DFT results

1. Li6GeO4Br2 [F-43m]: DFT (r2SCAN) mean atoms-in-molecules (AIM) charge on Li 0.90 e, mean atoms-in-molecules (AIM) charge on Ge 2.43 e, mean atoms-in-molecules (AIM) charge on O -1.50 e, mean atoms-in-molecules (AIM) charge on Br -0.90 e
2. LaSc2Ir2 [I4/mmm]: DFT (r2SCAN) mean atoms-in-molecules (AIM) charge on La 1.54 e, mean atoms-in-molecules (AIM) charge on Sc 1.44 e, mean atoms-in-molecules (AIM) charge on Ir -2.21 e